Simulation summary

a free-standing (100) film of 6 cation layers cut from polar orthorhombic (Pca21) ZrO2, polar axis c, 1×2 cell, bare, doped with 1 Ba for Zr and 1 O vacancy per 51 Å² cell, dopants in the outermost cation layer | r2SCAN on r2SCAN+rVV10 geometries (remark: the same calculation in r2SCAN+rVV10 missed its lab check; the doped film is only metastable) | segregation energy of Ba from the film's middle, negative if favorable -2.597 eV per Ba